[rev-vdW-DF2//r2SCAN+rVV10] amorphous HfO2 with 6.7 OH per nm², reaction [C6H5S]* + HfCl4 → Cl* + [C6H5S]HfCl3 at a full inhibitor layer of benzenethiol (bound by PhSH + OH* → C6H5S* + H2O; 4.2 per nm²), 1.19 nm² cell (remark: not checked against measurements; one patch of a glass that a learned potential made; other bonds change too): apparent barrier (transition state vs. separated reactants) = 0.33 eV, activation barrier from the adsorbed state = 0.62 eV, reaction energy to the fully separated products, referenced to the separated reactants = 0.16 eV
[r2SCAN on r2SCAN+rVV10 geometries] hydrogenated amorphous silicon carbide (a-SiC:H, 42 at.% H, Si40C44H60 cell), reaction Si-Si + H2 → Si-H + H-Si of one molecule with one Si-Si bond, single reaction site chosen for low ETS, 2.4 Å bond, first shell of attacked Si: 3 C and 1 Si, of leaving Si: 3 C and 1 Si, θ at the leaving atom = 96°, 101° and 118° relative to the bond (remark: barely checked against measurements; the glass is a bond-switching model; other bonds change too; probably about 0.2 eV too low, to judge by coupled cluster on molecules; the highest of 2 saddles): ΔE‡ (relative to the separated gas molecule and glass) = 2.07 eV, transition-state energy above the molecule's lowest state beside the bond = 2.09 eV